Pt in place of one W atom 4.6 Å below the W(100) surface / RPBE on rescaled rev-vdW-DF2 geometries (remark: the same calculation in rev-vdW-DF2 missed its lab check on pure metals) / substitution energy of Pt for W relative to bulk Pt and bulk W: 0.78 eV
Si-terminated TaSi2(10-12) with one Ta atom 1.2 Å below the surface replaced by O, O moves off-site on relaxation / RPBE on rescaled rev-vdW-DF2 geometries (remark: the same calculation in rev-vdW-DF2 missed its lab check on pure metals; metastable, as the impurity lies lower away from the site) / incorporation energy of O in place of Ta (vs. gaseous H2O less H2 for O, crystalline Ta for the removed atom): 1.80 eV / ΔE_seg (this site minus the equivalent site at 4.2 Å depth): -2.52 eV
Rh(100) with one Rh atom 3.7 Å below the surface replaced by I / rev-vdW-DF2 (remark: this method missed its lab check on pure metals) / E_sub (I from HI(g) − ½H2(g), Rh to Rh(s)): 2.20 eV
Cu(111) with one top-layer Cu atom replaced by Ni / rev-vdW-DF2 (remark: this method missed its lab check on pure metals) / substitution energy E_sub (Ni from FM bulk Ni, Cu to bulk Cu): 0.19 eV / ΔE_seg (this site minus the equivalent site at 4.1 Å depth): 0.26 eV
Nb(110) with one Nb atom 2.2 Å below the surface replaced by N, N moves off-site on relaxation / BEEF-vdW on rescaled rev-vdW-DF2 geometries (remark: the same calculation in rev-vdW-DF2 missed its lab check on pure metals; metastable, as a structure with a displaced host atom lies over 1 eV lower) / substitution energy of N for Nb (N referenced to gas-phase NH3 minus 3/2 H2, Nb to solid Nb): 1.24 eV / ΔE_seg (this site minus the equivalent site at 4.6 Å depth): 0.23 eV
Ga_Ti point defect 1.3 Å beneath the Al-terminated (110) surface of γ-TiAl, indices in the basis of the four-atom cell's lattice vectors / rev-vdW-DF2 (remark: this method missed its lab check on pure metals) / substitution energy of Ga for Ti (Ga referenced to gas-phase GaH3 minus 3/2 H2, Ti to solid Ti): -1.65 eV / ΔE_seg (this site minus the equivalent site at 4.2 Å depth): -0.21 eV
Al in place of one Si atom 0.3 Å below the Ni/Si-terminated NiSi(111) surface, axes b < a < c / BEEF-vdW on rescaled rev-vdW-DF2 geometries (remark: the same calculation in rev-vdW-DF2 missed its lab check on pure metals) / substitution energy of Al for Si relative to bulk Al and bulk Si: -0.18 eV / ΔE_seg (this site minus the equivalent site at 4.9 Å depth): -0.05 eV
Si in place of one Mo atom in the top plane of the stepped Mo(321) surface / BEEF-vdW on rescaled rev-vdW-DF2 geometries (remark: the same calculation in rev-vdW-DF2 missed its lab check on pure metals) / substitution energy of Si for Mo relative to bulk Si and bulk Mo: -1.84 eV / ΔE_seg (this site minus the equivalent site at 4.0 Å depth): -1.47 eV